Calculated properties

With HSE06 at r²SCAN's lattice, we obtain for the V_Al–N_O pair in alpha-alumina (charge -3, C1 symmetry, local vibrational mode: the only one) (remark: its lab check passed, but had no case like this; may lie within the host's longitudinal optical band) a harm. freq. of 922 cm-1.